First-principles data

[HSE06] LaBiIn2O6 (space group Pmn2_1, #31), +0.5% (010) biaxial strain: calculated Eg (direct) = 4.073 eV, median of the optical transition energies = 7.867 eV
[optB88-vdW+U] AgBi3O6 (space group P2/m): calculated Eg (direct) = 0.748 eV
[r2SCAN+rVV10] GeAs2Te4 (space group R-3m, #166), -1% (0001) biaxial strain: calculated Eg (direct) = 0.366 eV
[r2SCAN] Cs4RbCuSb2 (space group R-3m, #166), +2% axial strain in the [1-100] direction (remark: doubtful): orientationally averaged effective hole mass (harmonic average) = 0.956 m0
[r2SCAN] Hg7S2Se2Te3 (space group R3m): average volume per atom = 31.1 A^3/atom
[SCAN] Ba2ZrPbO6 (space group P4/mmm): K0 = 146 GPa
[MACE-MPA-0 (machine-learned potential)] Ba2TlNbO6 (space group R-3, #148), +0.8% axial strain in the [0001] direction: strain energy Es = 0.413 meV per atom, uniaxial tensile stress (negative in compression) = 1.053 GPa
[PBEsol0] Sc2In2P3F3 (space group C2, #5): calculated Eg = 1.77 eV
[HSE06] Cu2HgSc2S5 (space group Cm, #8): calculated Eg = 2.10 eV
[PET-OMat-S (machine-learned potential)] Ag2CdGeSeTe3 (space group Ama2): average volume per atom = 31.7 A^3/atom
[PBEsol] Tl4Ga4SeSTe6 (space group Pm, #6): ρ = 7.544 g/cm3, ⟨dNN⟩ = 2.766 Å, unit cell dimension a = 6.582 Å, unit-cell edge length b = 4.222 Å, lattice parameter c = 15.75 Å, lattice angle β of the conventional cell = 97.02 degrees
[PBEsol] LiNbO3-type zinc metagermanate (space group R3c, #161), pressure: 4.5 GPa: calculated Eg = 1.86 eV
[RPA@r2SCAN] K2TaNbO6 (space group Fm-3m, #225): formation enthalpy = -2.78 eV/atom
[r2SCAN] Rb3K2LiAs2 (space group R-3m): K0 = 15 GPa
[HSE06] CsSnBiBr6 (space group P-31c): average volume per atom = 45.1 A^3/atom
[SevenNet-0 (machine-learned potential)] Sn3Bi (space group I-42d, #122): lowest Γ-point phonon frequency excluding acoustic modes (imaginary reported as negative) = 18.62 1/cm